Computed values

Q: What does DFT (PBEsol) give for AgW2Ta2 (I4/mmm)?
A: The ΔE_f is 0.22 eV per atom.

Task: estimate the r2SCAN-L result for VW4C5 (P-6m2).
Answer: ΔE_f -0.21 eV per atom

Task: estimate the rVV10 result for Sn2Hf2Te5S3 (P1).
Answer: ΔE_f -0.65 eV per atom

Q: What does r2SCAN+SOC give for VNb2Si2 (P4/mbm)?
A: The ΔE_f is -0.66 eV per atom.

Q: What does r2SCAN meta-GGA give for PtCaSiN (P4/nmm)?
A: The ΔE_f is -1.17 eV per atom.

Task: estimate the DFT (PBEsol) result for YCuSeTe (R-3m).
Answer: ΔE_f -1.04 eV per atom

Q: What does DFT (PBEsol) give for Nb2CN (Pmmn)?
A: The ΔE_f is -0.92 eV per atom.

Q: What does PET-MAD-S 1.6 (machine-learned potential) give for CaMg5P4 (P-3m1)?
A: The ΔE_f is -0.96 eV per atom.

Task: estimate the r2SCAN meta-GGA result for Cs2NaAlBr5F (I4mm).
Answer: ΔE_f -2.09 eV per atom

Q: What does DFT (PBEsol) give for YAcRb2S4 (P2/m)?
A: The ΔE_f is -1.89 eV per atom.

Q: What does r2SCAN meta-GGA give for SnGe3Si6 (R3m)?
A: The ΔE_f is 0.07 eV per atom.

Task: estimate the r2SCAN meta-GGA result for Zn3BeSSe3 (P3m1).
Answer: ΔE_f -0.87 eV per atom

Q: What does OFR2 give for GaTaZrC (P-3m1)?
A: The ΔE_f is -0.69 eV per atom.

Q: What does SevenNet-0+D3(BJ) (machine-learned potential) give for BaLi4Sb2 (R-3m)?
A: The ΔE_f is -0.83 eV per atom.

Q: What does DFT (PBEsol) give for Ce2O2Se (P-3m1)?
A: The ΔE_f is -3.00 eV per atom.

Q: What does HSE06 hybrid DFT give for Be4S3O (P-43m)?
A: The ΔE_f is -1.42 eV per atom.

Task: estimate the r2SCAN+SOC result for LiZnGe (F-43m).
Answer: ΔE_f 0.12 eV per atom

Q: What does DFT (PBEsol) give for In2Pd3AgAu2 (C222)?
A: The ΔE_f is -0.33 eV per atom.

Q: What does MS2 give for HgIn2Se2 (R-3m) (remark: doubtful: it includes the strain energy of another functional's geometry)?
A: The ΔE_f is -0.33 eV per atom.

Q: What does SevenNet-l3i5 (machine-learned potential) give for La2Ni3Ge (P-6m2)?
A: The ΔE_f is -0.53 eV per atom.

Q: What does r2SCAN meta-GGA give for TiBaP2 (R-3m)?
A: The ΔE_f is -1.10 eV per atom.

Task: estimate the mBEEF result for Ag2AuCoO4 (Pm) (remark: doubtful: it includes the strain energy of another functional's geometry).
Answer: ΔE_f -0.45 eV per atom

Task: estimate the MACE-MPA-0+D3(BJ) (machine-learned potential) result for Cd2ZnO3 (Cc).
Answer: ΔE_f -1.28 eV per atom

Q: What does DFT (PBEsol) give for PbCdMgSiPAs3 (P1)?
A: The ΔE_f is -0.11 eV per atom.

Q: What does rev-vdW-DF2 give for IrLiS2 (P-3m1)?
A: The ΔE_f is -0.87 eV per atom.

Q: What does MACE-MPA-0 (machine-learned potential) give for AlSc2C MAX phase?
A: The ΔE_f is -0.46 eV per atom.

Task: estimate the r2SCAN meta-GGA result for Zn2ScSn (P4/mmm).
Answer: ΔE_f -0.39 eV per atom

Task: estimate the PET-OMat-S (machine-learned potential) result for Cd6S2Se3Te (P3m1).
Answer: ΔE_f -0.59 eV per atom

Q: What does RPA@r2SCAN give for TiGa2MgO6 (R3)?
A: The ΔE_f is -2.62 eV per atom.

Q: What does DFT (PBEsol) give for GeIn2S2Te2 (R3m) (remark: doubtful: it includes the strain energy of another functional's geometry)?
A: The ΔE_f is -0.29 eV per atom.

Task: estimate the HSE06 hybrid DFT result for AlTi5C2 (P-6m2) (remark: doubtful: it includes the strain energy of another functional's geometry).
Answer: ΔE_f -0.70 eV per atom

Q: What does DFT (PBEsol) give for MgZnAl (Imma)?
A: The ΔE_f is -0.05 eV per atom.